{"formula": "La5Cu4Zn (101)", "sg": "P4/mmm", "case": "3.5 Å slab", "xc": "r²SCAN+rVV10", "density of states within about 0.2 eV of the Fermi level [states/eV per atom]": 1.157}
{"formula": "Ca3Ir2Ge4 (010)", "sg": "C2/m", "case": "6.4 Å slab", "xc": "optB88-vdW", "density of states within about 0.2 eV of the Fermi level [states/eV per atom]": 0.413}